{"compound": "amorphous Si₄₆N₃₂C₂₆H₂₈ (SiCN:H, [H] = 21 at.%)", "system": "reaction Si-H + HCl → Si-Cl + H2 of one molecule with one Si-H bond, at a 1.49 Å scissile bond chosen as representative, where the attacked silicon has 1 H, 1 N and 2 C ligands and the leaving hydrogen binds 1 Si", "method": "r2SCAN+rVV10", "remark": "the glass is a bond-switching model; other bonds change too; this glass's gap and easiest reactions may be those of defects", "ZPE correction to the energy of the reactant complex (relative to the isolated molecule and pristine glass) [eV]": 0.09, "ΔZPE‡ relative to the separated gas molecule and glass host [eV]": 0.06, "reaction zero-point correction ΔZPE (vs. free gas and empty glass, by-product outgassed) [eV]": -0.10}
{"compound": "Zn₂SiO₄ (amorphous)", "system": "reaction Zn-O + H2 → Zn-H + H-O of one molecule with one Zn-O bond, one typical site: 1.87 Å bond, attacked Zn with 4 O neighbors, leaving O with 1 Si and 2 Zn neighbors, angles to the bond 111° and 127°", "method": "r2SCAN+rVV10", "remark": "a learned potential made the glass", "ZPE correction to the energy of the reactant complex (relative to the isolated molecule and pristine glass) [eV]": 0.12}
{"compound": "amorphous Al2SiO5", "system": "reaction Si-O + H2 → Si-H + H-O of one molecule with one Si-O bond, at one 1.64 Å bond picked as typical, with the attacked Si bonded to 4 O, and the leaving O to 1 Si and 2 Al at angles of 128° and 132° to the bond", "method": "r2SCAN+rVV10", "remark": "a learned potential made the glass", "ZPE correction to the energy of the reactant complex (relative to the isolated molecule and pristine glass) [eV]": 0.12}
{"compound": "Si₄O₅N₂ (amorphous)", "system": "reaction Si-O + H2 → Si-H + H-O of one molecule with one Si-O bond, representative scissile bond of 1.62 Å, attacked Si center bearing 3 O and 1 N, departing O 2-fold coordinated by Si with a bond angle of 124°", "method": "r2SCAN+rVV10", "remark": "a learned potential made the glass", "ZPE correction to the energy of the reactant complex (relative to the isolated molecule and pristine glass) [eV]": 0.06}
{"compound": "CaMgSi₂O₆ (amorphous)", "system": "reaction Ca-O + H2 → Ca-H + H-O of one molecule with one Ca-O bond, a single representative Ca–O bond, 2.47 Å, whose attacked Ca has 5 O nearest neighbours and whose leaving O has 1 Si, 2 Mg and 1 Ca at angles of 92°, 97° and 117° to it", "method": "r2SCAN+rVV10", "remark": "a learned potential made the glass; includes a lasting rearrangement of the glass", "ZPE correction to the energy of the reactant complex (relative to the isolated molecule and pristine glass) [eV]": 0.13}
{"compound": "La₂Si₂O₇ (amorphous)", "system": "reaction La-O + NH3 → La-NH2 + H-O of one molecule with one La-O bond, one typical site: 2.43 Å bond, attacked La with 8 O neighbors, leaving O with 1 Si and 2 La neighbors, angles to the bond 108° and 157°", "method": "r2SCAN+rVV10", "remark": "a learned potential made the glass; other bonds change too; includes a lasting rearrangement of the glass", "ZPE correction to the energy of the reactant complex (relative to the isolated molecule and pristine glass) [eV]": 0.14, "zero-point contribution to the energy of reaction (referenced to the isolated molecule and pristine glass) [eV]": 0.10}
{"compound": "GeO₂ (amorphous)", "system": "reaction Ge-O + HBr → Ge-Br + H-O of one molecule with one Ge-O bond, attack on Ge bonded to 4 O, cleaving one 1.74 Å bond to O that bridges 2 Ge at 136°, site chosen for low product energy", "method": "r2SCAN+rVV10", "remark": "a learned potential made the glass", "ZPE correction to the energy of the reactant complex (relative to the isolated molecule and pristine glass) [eV]": 0.04}
{"compound": "LaAlO₃ (amorphous)", "system": "reaction Al-O + NH3 → Al-NH2 + H-O of one molecule with one Al-O bond, one typical bond, r(Al–O) = 1.76 Å, CN(attacked Al) = 4 O, CN(leaving O) = 2 Al + 1 La, θ at O = 120°, 134° relative to the bond", "method": "r2SCAN+rVV10", "remark": "a learned potential made the glass; other bonds change too", "ZPE correction to the energy of the reactant complex (relative to the isolated molecule and pristine glass) [eV]": 0.16}